Computed values

Formula & System & Method & Remark & log10[uptake rate on Co(0001) / uptake rate on SiO2] at 150 °C & log10[uptake rate on Co(0001) / uptake rate on SiO2] at 250 °C \\
\hline
clean Co(0001) vs. amorphous SiO2 with 4.1 OH/nm² & initial uptake of HfCl4 after the inhibitor acetylacetone (enol) (100 Pa; a layer with a one-molecule gap in each cell wherever it stays), 10 Pa precursor partial pressure & transition-state theory on rev-vdW-DF2//r2SCAN+rVV10 (no better than guessing on published processes) & this method missed its lab check on sticking probabilities; first steps on ideal surfaces, not a film's selectivity; one patch of a glass that a learned potential made; the slab has a lower form; this approach missed its lab check on selectivity; uptake on Co(0001) may be too high & 0.1 & 0.4 \\